First-principles data

NiAs-type CoSb (P6₃/mmc) was studied in r2SCAN, where its flat-surface solar absorptance equals 46 %, its localized surface plasmon resonance quality factor −ε_1/ε_2 at 250 nm equals 0.41, its R(250 nm) equals 57 %, its visible light transmittance of a film 10 nm thick equals 43 %, its difference in reflectivity between polarization directions at a wavelength of 250 nm equals 0 points and its intermediate-to-maximum principal plasma frequency ratio equals 1.
NbRhSi (Pnma) was studied in r2SCAN, where its flat-surface solar absorptance equals 43 %, its localized surface plasmon resonance quality factor −ε_1/ε_2 at 633 nm equals 0.00, its R(633 nm) equals 58 %, its visible light transmittance of a film 10 nm thick equals 18 %, its difference in reflectivity between polarization directions at a wavelength of 633 nm equals 1 points and its mean interband contribution to Im ε between 800 and 2500 nm equals 38.6.
Within r2SCAN, ScNbB₄ (P6/mmm) is found to have a flat-surface solar absorptance of 44 %, a localized surface plasmon resonance quality factor −ε_1/ε_2 at 800 nm of 0.00, a R(800 nm) of 56 % and a visible light transmittance of a film 10 nm thick of 21 %.
Within r²SCAN+rVV10, Mg2TiNiH6 (P4/mmm) is found to have a flat-surface solar absorptance of 52 %, a localized surface plasmon resonance quality factor −ε_1/ε_2 at 1064 nm of 0.03, a R(1064 nm) of 55 %, a visible light transmittance of a film 10 nm thick of 52 % and a difference in reflectivity between polarization directions at a wavelength of 1064 nm of 32 points.
Within r2SCAN, Mg₄Hg₂In₂Te (I4/mmm) is found to have a flat-surface solar absorptance of 19 %, a localized surface plasmon resonance quality factor −ε_1/ε_2 at 800 nm of 0.75, a R(800 nm) of 83 % and a visible light transmittance of a film 10 nm thick of 22 %.
Mg₃NiPd₂Sn₃ (I4̄m2) was studied in r2SCAN, where its flat-surface solar absorptance equals 26 %, its localized surface plasmon resonance quality factor −ε_1/ε_2 at 633 nm equals 1.64, its R(633 nm) equals 74 %, its visible light transmittance of a film 10 nm thick equals 53 %, its difference in reflectivity between polarization directions at a wavelength of 633 nm equals 1 points and its mean interband contribution to Im ε between 800 and 2500 nm equals 21.8.
Within r2SCAN, Nb₆Mo₂C₇ (P4₃32) is found to have a flat-surface solar absorptance of 35 %, a localized surface plasmon resonance quality factor −ε_1/ε_2 at 633 nm of 0.34, a R(633 nm) of 61 %, a visible light transmittance of a film 10 nm thick of 24 %, a difference in reflectivity between polarization directions at a wavelength of 633 nm of 0 points and an intermediate-to-maximum principal plasma frequency ratio of 1.
Within r2SCAN, SrMg₃Hg (P4/nmm) is found to have a flat-surface solar absorptance of 25 %, a localized surface plasmon resonance quality factor −ε_1/ε_2 at 300 nm of 2.29, a R(300 nm) of 72 % and a visible light transmittance of a film 10 nm thick of 24 %.
LiInSn4 (P4/mmm) was studied in r2SCAN, where its flat-surface solar absorptance equals 21 %, its localized surface plasmon resonance quality factor −ε_1/ε_2 at 250 nm equals 1.85, its R(250 nm) equals 72 % and its visible light transmittance of a film 10 nm thick equals 14 %.
Ti₂NbAu (P4₂/mmc) was studied in r²SCAN+rVV10, where its flat-surface solar absorptance equals 33 %, its localized surface plasmon resonance quality factor −ε_1/ε_2 at 633 nm equals 0.53, its R(633 nm) equals 68 %, its visible light transmittance of a film 10 nm thick equals 20 %, its difference in reflectivity between polarization directions at a wavelength of 633 nm equals 2 points and its mean interband contribution to Im ε between 800 and 2500 nm equals 64.7.
Within r2SCAN, MgMoPt (F4̄3m) is found to have a flat-surface solar absorptance of 38 %, a localized surface plasmon resonance quality factor −ε_1/ε_2 at 633 nm of 0.42, a R(633 nm) of 69 % and a visible light transmittance of a film 10 nm thick of 18 %.
Within r²SCAN+rVV10, ZrTiNi2H6 (Amm2) is found to have a flat-surface solar absorptance of 51 %, a localized surface plasmon resonance quality factor −ε_1/ε_2 at 1064 nm of 0.00, a R(1064 nm) of 51 %, a visible light transmittance of a film 10 nm thick of 31 % and a difference in reflectivity between polarization directions at a wavelength of 1064 nm of 6 points.
Within r2SCAN, SrPt2Ge2 (I4/mmm) is found to have a flat-surface solar absorptance of 40 %, a localized surface plasmon resonance quality factor −ε_1/ε_2 at 532 nm of 0.27, a R(532 nm) of 43 %, a visible light transmittance of a film 10 nm thick of 45 % and a difference in reflectivity between polarization directions at a wavelength of 532 nm of 4 points.
Within r2SCAN, CaHgGa (P-6m2) is found to have a flat-surface solar absorptance of 34 %, a localized surface plasmon resonance quality factor −ε_1/ε_2 at 633 nm of 0.32, a R(633 nm) of 74 % and a visible light transmittance of a film 10 nm thick of 26 %.
SrIn (Pm-3m) was studied in r2SCAN, where its flat-surface solar absorptance equals 34 %, its localized surface plasmon resonance quality factor −ε_1/ε_2 at 555 nm equals 0.30, its R(555 nm) equals 51 %, its visible light transmittance of a film 10 nm thick equals 38 %, its difference in reflectivity between polarization directions at a wavelength of 555 nm equals 0 points and its intermediate-to-maximum principal plasma frequency ratio equals 1.
monoclinic NbTe2 (C2/m) was studied in r²SCAN+rVV10, where its flat-surface solar absorptance equals 55 % and its a* minus b* in the CIE L*a*b* colour space equals 0.00.
Within r²SCAN+rVV10, RbRh₂Bi₂ (I4/mmm) is found to have a flat-surface solar absorptance of 57 %, a localized surface plasmon resonance quality factor −ε_1/ε_2 at 1550 nm of 0.20, a R(1550 nm) of 42 % and a difference in reflectivity between polarization directions at a wavelength of 1550 nm of 39 points.
Within r2SCAN, SrGaC₃ (P6/mmm) is found to have a flat-surface solar absorptance of 55 %, a localized surface plasmon resonance quality factor −ε_1/ε_2 at 532 nm of 0.00, a R(532 nm) of 37 %, a visible light transmittance of a film 10 nm thick of 38 % and a difference in reflectivity between polarization directions at a wavelength of 532 nm of 23 points.
Zr₂CCl₂ (P3̄m1) was studied in r²SCAN+rVV10, where its flat-surface solar absorptance equals 51 %, its localized surface plasmon resonance quality factor −ε_1/ε_2 at 633 nm equals 0.00 and its R(633 nm) equals 54 %.
Within r2SCAN, LiAuAl (P63/mmc) is found to have a flat-surface solar absorptance of 22 %, a localized surface plasmon resonance quality factor −ε_1/ε_2 at 300 nm of 0.89, a R(300 nm) of 58 % and a visible light transmittance of a film 10 nm thick of 28 %.
Within r2SCAN, V₂B₃ (Cmcm) is found to have a flat-surface solar absorptance of 41 %, a localized surface plasmon resonance quality factor −ε_1/ε_2 at 450 nm of 0.00, a R(450 nm) of 50 % and a difference in reflectivity between polarization directions at a wavelength of 450 nm of 5 points.
CaZrPt₂As₂ (P6₃/mmc) was studied in r2SCAN, where its flat-surface solar absorptance equals 57 %, its localized surface plasmon resonance quality factor −ε_1/ε_2 at 633 nm equals 0.00, its R(633 nm) equals 36 %, its visible light transmittance of a film 10 nm thick equals 41 %, its difference in reflectivity between polarization directions at a wavelength of 633 nm equals 7 points and its intermediate-to-maximum principal plasma frequency ratio equals 0.92.
Within r2SCAN, Mg₃Pd₂Hg (P4/mmm) is found to have a flat-surface solar absorptance of 19 %, a localized surface plasmon resonance quality factor −ε_1/ε_2 at 800 nm of 1.51, a R(800 nm) of 81 % and a visible light transmittance of a film 10 nm thick of 30 %.
Within r²SCAN+rVV10, CaIn₂Bi (P4/mmm) is found to have a flat-surface solar absorptance of 23 %, a localized surface plasmon resonance quality factor −ε_1/ε_2 at 555 nm of 1.11, a R(555 nm) of 72 %, a visible light transmittance of a film 10 nm thick of 25 %, a difference in reflectivity between polarization directions at a wavelength of 555 nm of 13 points and an intermediate-to-maximum principal plasma frequency ratio of 0.88.
Within r2SCAN, NaPb3 (Pm-3m) is found to have a flat-surface solar absorptance of 19 %, a localized surface plasmon resonance quality factor −ε_1/ε_2 at 555 nm of 2.11, a R(555 nm) of 84 %, a visible light transmittance of a film 10 nm thick of 21 %, a difference in reflectivity between polarization directions at a wavelength of 555 nm of 0 points and an intermediate-to-maximum principal plasma frequency ratio of 1.
Within r²SCAN+rVV10, NaSb7Te2 (R-3m) is found to have a flat-surface solar absorptance of 17 %, a localized surface plasmon resonance quality factor −ε_1/ε_2 at 633 nm of 1.26, a R(633 nm) of 84 %, a visible light transmittance of a film 10 nm thick of 13 %, a difference in reflectivity between polarization directions at a wavelength of 633 nm of 5 points and a mean interband contribution to Im ε between 800 and 2500 nm of 121.4.
Ag₁₆O₅ (P4̄2m) was studied in r2SCAN, where its flat-surface solar absorptance equals 59 %, its visible light transmittance of a film 200 nm thick equals 0.0 %, its intermediate-to-maximum principal plasma frequency ratio equals 1, its R(555 nm) equals 36 %, its localized surface plasmon resonance quality factor −ε_1/ε_2 at 555 nm equals 0.00 and its difference in reflectivity between polarization directions at a wavelength of 555 nm equals 33 points.
BaBi₂Sb (P4/mmm) was studied in r2SCAN, where its flat-surface solar absorptance equals 24 %, its localized surface plasmon resonance quality factor −ε_1/ε_2 at 633 nm equals 1.32, its R(633 nm) equals 77 %, its visible light transmittance of a film 10 nm thick equals 30 % and its difference in reflectivity between polarization directions at a wavelength of 633 nm equals 4 points.
Y₂Cu₂In (P4/mbm) was studied in r2SCAN, where its flat-surface solar absorptance equals 41 %, its localized surface plasmon resonance quality factor −ε_1/ε_2 at 250 nm equals 0.31, its R(250 nm) equals 42 % and its visible light transmittance of a film 10 nm thick equals 34 %.
Mg₂Ga (P6̄2m) was studied in r2SCAN, where its flat-surface solar absorptance equals 27 %, its localized surface plasmon resonance quality factor −ε_1/ε_2 at 300 nm equals 2.60, its R(300 nm) equals 81 %, its visible light transmittance of a film 10 nm thick equals 9 %, its difference in reflectivity between polarization directions at a wavelength of 300 nm equals 1 points and its intermediate-to-maximum principal plasma frequency ratio equals 0.50.
Within r2SCAN, SrPtIn (Pnma) is found to have a flat-surface solar absorptance of 43 %, a localized surface plasmon resonance quality factor −ε_1/ε_2 at 633 nm of 0.22, a R(633 nm) of 50 %, a visible light transmittance of a film 10 nm thick of 38 %, a difference in reflectivity between polarization directions at a wavelength of 633 nm of 8 points and a mean interband contribution to Im ε between 800 and 2500 nm of 30.2.
Within r2SCAN, half-Heusler CuCdSb is found to have a flat-surface solar absorptance of 43 %, a localized surface plasmon resonance quality factor −ε_1/ε_2 at 300 nm of 0.69, a R(300 nm) of 57 % and a visible light transmittance of a film 10 nm thick of 9 %.